DFT results

3C-silicon carbide, P_{Si}-V_{C}, 3C polytype, charge +2, spin 1/2, about C3v symmetry, nucleus: Si with 3 C at 1.84 to 1.86 Å, 3.27 Å from the atom with the most spin, mean of 3 alike
functional: r2SCAN on HSE06 geometries
net spin on the atom (in its Voronoi cell): 0.081 electrons

polar orthorhombic hafnia (Pca2₁), Si_{Hf}-Y_{Hf}, charge 0, spin 1/2, about C1 symmetry, nucleus: Hf with 7 O at 1.99 to 2.24 Å, 1.99 Å from the atom with the most spin
functional: HSE06
remark: a lower, rearranged state exists; the electron may be partly the host's own
net spin on the atom (in its Voronoi cell): -0.015 electrons
net s spin on the atom (in its PAW sphere): -0.001 electrons
net p spin on the atom (in its PAW sphere): -0.001 electrons
net d spin on the atom (in its PAW sphere): -0.014 electrons